First-principles data

crystal, symmetry, system, theory, remark, result
Ni3GeTe2, -, "freestanding sheet, two monolayers in the same orientation, tellurium above germanium", rVV10, -, electronic density of states near the Fermi level (within about 0.2 eV) 0.644 states/eV per atom; bilayer E_bind per unit area 0.532 J m-2
Ni2Fe2V, #12, -, PBEsol+DMFT, not the ground state, max. long-lived d moment (PM state) 0.973 μB; maximum instantaneous local moment of a d shell 2.038 μB; ratio of the quasiparticle effective mass to the band mass 1.978
NiAs-type AlAs, P63/mmc, -, LAK, -, electronic density of states near the Fermi level (within about 0.4 eV) 0.163 states/eV per atom
BeGa2Te4, I-4, -, PET-OMat-S+D3(BJ) (machine-learned potential), -, Voigt–Reuss–Hill shear modulus 26.30 GPa; E_VRH 64.43 GPa; C11 63.00 GPa; C12 30.07 GPa; C13 26.88 GPa; C33 58.38 GPa
Pd4La2Sb2AsP, #115, "superlattice, 1/1 stacking", PET-OMat-S (machine-learned potential), -, heat of formation -0.94 eV per atom
NiPtCo, #187, -, v2-sregTM, -, calculated VBM–CBM gap 0.00 eV
HfVSe2S2, P3m1, 4 + 4 superlattice, LDA, -, electronic density of states near the Fermi level (within about 0.4 eV) 0.547 states/eV per atom; spin polarization around the Fermi energy 33.50 %; largest local spin magnetic moment μ_spin 1.082 μB
SrCu2O2, I41/amd, -, HSE06, -, heat of formation -1.47 eV per atom
B19 IrW, -, -, WC, -, electronic density of states near the Fermi level (within about 0.4 eV) 0.637 states/eV per atom
Si2Ge2N4SO, #8, "superlattice, 1/1 stacking", MGGAC, -, direction-averaged hole mass mh (harmonic mean) 2.223 m_0
TiZrTa2Ge2, I4mm, -, PET-MAD-S 1.6 (machine-learned potential), -, C11 157.9 GPa; C12 161.2 GPa; C13 67.74 GPa; C33 287.7 GPa; C44 60.01 GPa; maximum zone-centre vibrational frequency of the computational cell 252.3 1/cm
ZnCdCa2S4, #25, -, SOGGA, -, calculated VBM–CBM gap 1.97 eV
HfTiS4, P-3m1, 3 + 3 superlattice, r2SCAN+D3(BJ), -, direction-averaged hole mass mh (harmonic mean) 1.212 m_0
AuAgTa6, #123, "superlattice, 1/1 stacking", BEEF-vdW, -, incompressibility 174 GPa
Ta2WMn, P4/mmm, -, optB88-vdW, -, calculated VBM–CBM gap 0.00 eV
PtCo3, #139, -, MACE-MPA-0 (machine-learned potential), -, incompressibility 226 GPa